DFT results

crystal	space group	case	functional	result	experimental value
GeHf₃N	Cmcm	-	MS0	computed band gap 0.00 eV	-
VCr2	I4/mmm	-	TM	density of states within about 0.4 eV of the Fermi level 0.639 states/eV per atom	-
C₂CoSc	Amm2	-	TASK	density of states within about 0.4 eV of the Fermi level 0.376 states/eV per atom	-
CaCu₂Sb₂Sr₃	P4̄m2	-	MACE-MPA-0 (machine-learned potential)	formation energy -0.53 eV/atom	-
Al₃Si₃Ta₄	P2/c	(2+2) SL	r²SCAN	volume 15.6 Å³/atom	-
CoIr₂Mo	Ama2	-	BEEF-vdW	magnetic moment 0.19 μB/atom	-
MgN₃SbZn	Cm	(2+2) SL	r²SCAN	hole mass (harmonic mean over directions) 0.476 m_e	-
CdPbRb₄SnZn	Cm	-	r²SCAN	volume 41.3 Å³/atom	-
HNbSSe	P3m1	(3+3) SL	rVV10	electron effective mass 0.93 m_e	-
CaMgP₄Pb₂	P222₁	(2+2) SL	PET-OMAD-S+D3(BJ) (machine-learned potential)	volume 27.3 Å³/atom	-
Co₃Fe₃Ni₂	P2/c	(2+2) SL	PET-OMat-S (machine-learned potential)	bulk modulus 168 GPa	-
D03 triiron aluminide	-	-	r²SCAN	magnetic moment 1.73 μB/atom	saturation moment per atom = 1.3 μB
AgCuIn₂Te₄	Pm	(1+1) SL	PET-OMat-S (machine-learned potential)	elastic Debye temperature 158.1 K	-
GeO₄Si	P222₁	(4+4) SL	r2SCANh	computed band gap 5.74 eV	-
Janus SSeSn	-	(1+1) SL	rVV10	volume 25.3 Å³/atom	-
MoB	I41/amd	-	TM	computed band gap 0.00 eV	band gap = 0 eV (α, metallic, no gap)